First-principles data

r²SCAN predicts that CeRh2Ge2 (space group I4/mmm) has a density ρ of 8.96 g cm⁻³, a formation energy with respect to competing phases of -51 meV per atom, a cohesion energy of 5.46 eV atom⁻¹ and a density of states at the Fermi energy of 0.78 per eV per atom.

HSE06 gives the lithium calcium cadmium oxide Li₄CaCdO₄ (space group P-3m1) a calculated band-gap energy of 4.26 eV.

PBEsol gives Ca4Hg3Fe2O10 (space group R-3m) a calculated band-gap energy of 0.24 eV.

r2SCAN+U gives the nickel molybdenum oxide Ni₉Mo₂O₁₆ (space group C2/m) (remark: the magnetic order is undecided) a magnetic moment per atom of 0.15 μB per atom.

r2SCAN+rVV10 gives the cesium rubidium thallium selenide CsRb₂TlSe₂ (space group Pmn2₁) a density ρ of 5.05 g cm⁻³ and a cohesion energy of 2.79 eV atom⁻¹.

r2SCAN+rVV10 gives Rb2HfBr6 (space group P63mc) an enthalpy of formation of -1.85 eV atom⁻¹.

r2SCAN+rVV10 predicts that the sodium magnesium nitride NaMgN (space group P4/nmm) has a density ρ of 2.53 g cm⁻³, a formation energy with respect to competing phases of 88 meV per atom and a cohesion energy of 3.06 eV atom⁻¹.

r2SCAN+rVV10 gives SnGe₅Te₃ (space group P3m1) a density ρ of 6.33 g cm⁻³, a formation energy with respect to competing phases of 176 meV per atom, a cohesion energy of 3.39 eV atom⁻¹ and a density of states at the Fermi energy of 0.21 per eV per atom.

HSE06 predicts that the bismuth cadmium oxide Bi₂Cd₃O₆ (space group P-1) has a calculated band-gap energy of 2.48 eV.

r2SCAN+rVV10 gives K₂AgBSe₄ (space group P-1) a volume of 26.8 Å3/atom.

r2SCAN+U gives ZnMnCl4 (space group Fdd2) a maximum altermagnetic spin splitting of 0.46 eV, a mean altermagnetic spin-splitting energy ⟨ΔE⟩ of 0.069 eV and an E(lowest non-altermagnetic order) − E(lowest altermagnetic order) of 2.1 meV per magnetic atom.

r²SCAN gives BeAlON (space group P-3m1) a calculated band-gap energy of 5.69 eV.

HSE06 gives Cs2HfF6 (space group P63mc) a calculated minimum direct energy gap of 9.53 eV.

r²SCAN predicts that the Mg-Ni-Be compound Mg₂Ni₃Be (space group P6₃/mmc) has a shear modulus of elasticity of 64 GPa and a modulus of elasticity of 164 GPa.

r²SCAN predicts that hexavanadium tridecaoxide (V₆O₁₃) (space group C2/m) has a maximum atomic magnetic moment μ_max of 1.02 μB, a μ_0M of 0.21 T, an unsigned degree of spin polarisation at E_F of 100 % and a min(E_non-FM) − E_FM of 10 meV per magnetic atom.

HSE06 gives rhombohedral BaTiO3 (space group R3m) a calculated minimum direct energy gap of 4.51 eV, a density ρ of 5.99 g cm⁻³ and a formation energy with respect to competing phases of -29 meV per atom. As measured, BaTiO3 (tetragonal, P4mm) has a smallest direct gap of 3.13 eV (single crystal, 298 K, from k^2 extrapolation, optical absorption edge) and a density of 6.01 g/cm³ (single crystal).